Calculated properties

crystal  symmetry  functional  net moment [μB/atom]
trigonal Re₃Ga₂  P3̄m1  DFT-r2SCAN  0.00
CsNa3TiO4  Cmcm  DFT-r2SCAN  0.00
tetragonal Cs₂PdH₄  P4₂/mnm  r2SCAN+rVV10  0.00
rhombohedral Ca₃Y₃Pd₇  R3  DFT-r2SCAN  0.00